## Ru3NiSi8 in Pmmm
GGA-PBEsol results
volume per atom: 14.2 Å³ per atom

## Ga6TeSe2S3, sheet, -0.8% uniaxial strain along a shortest lattice vector
GGA-PBEsol results
remark: doubtful
ionization potential: 5.96 eV

## Al₄PSb₃ in Cmmm, #65
DFT-LDA results
N(E) within ~0.2 eV of E_F: 0.478 states/eV per atom

## Ga2Al2P3As in Pm, +3.6% biaxial strain in the (100) plane
HSE06@PBE results
computed minimum vertical band gap: 1.607 eV

## zinc metasilicate in Cm, #8
TPSS results
computed minimum vertical band gap: 1.135 eV

## PtCoB₂ in I-4m2, #119, +1.5% biaxial strain in the (001) plane
GGA-PBEsol results
N(E) within ~0.2 eV of E_F: 0.260 states/eV per atom

## Hf3Mo2N5 in Immm
GGA-PBE results
volume per atom: 11.1 Å³ per atom

## CsVOF3 in Pbam
PBE+U results
net magnetization: 0.17 μB/atom

## Zr₂Ti₃ in R-3m, #166
GGA-PBEsol results
unit cell dimension a: 4.682 Å
unit-cell edge length c: 14.73 Å
theoretical density: 5.809 g/cm³
mean nearest-neighbour distance: 2.763 Å

## Pb₄Sn₂Ta₂O₁₃ in Imm2, #44
GGA-PBE results
m_e*: 0.32 m0

## silica in P6₅22, #179, +1.5% uniaxial strain along [0001], other dimensions held
GGA-PBEsol results
elastic strain energy: 1.694 meV atom⁻¹
longitudinal stress in uniaxial tension (+) or compression (−): 2.305 GPa

## MgSn₃O₄ in P4mm, #99
r2SCAN+rVV10 results
hole effective mass m_h* harmonically averaged over directions: 0.904 m0

## Ba₂SbI in P3m1, #156
GGA-PBEsol results
remark: doubtful
hole effective mass m_h* harmonically averaged over directions: 1.340 m0

## Ca₂H₃PO₆ in P-62m, #189, +2.4% uniaxial strain along [0001]
DFT-LDA results
elastic strain energy: 1.913 meV atom⁻¹
longitudinal stress in uniaxial tension (+) or compression (−): 2.605 GPa

## titanium nitride
GGA-PBEsol results
remark: without LO-TO splitting
highest Γ-point phonon frequency: 534 cm-1

## HfNb₂N₃ in P4/mmm, #123
revPBE results
N(E) within ~0.4 eV of E_F: 0.450 states/eV per atom

## GeSi₃ in P-6m2, #187, +0.75% biaxial strain in the (11-20) plane
GGA-PBEsol results
volume per atom: 21.0 Å³ per atom

## Ag₂GaAlS₄ in Aem2, #39
SevenNet-l3i5+D3(BJ) (machine-learned potential) results
bulk modulus: 67 GPa

## CsLaAu₄O₈ in I-4, #82
HSE06@PBE results
computed minimum vertical band gap: 3.158 eV

## Hf3Ru2 in P63/m
RPBE results
remark: doubtful: it includes the strain energy of another functional's geometry
heat of formation: -0.20 eV per atom

## TaNbN₂ in P-6m2, #187, P-6m2 order with 50% unlike pairs
PET-MAD-S 1.6 (machine-learned potential) results
volume per atom: 10.6 Å³ per atom

## Li3BN2 in I41/amd
GGA-PBEsol results
lowest zone-center optical phonon frequency (negative if imaginary): 135.1 cm-1
average ε_∞: 3.899
directionally averaged long-wavelength refractive index: 1.975
refractive index difference n_e − n_o: -0.019

## thortveitite-type indium disilicate, -1.2% uniaxial strain along [100]
PBE+D3 results
m_e*: 0.36 m0

## GaAlP2 in P-4m2
GGA-PBE results
volume per atom: 20.9 Å³ per atom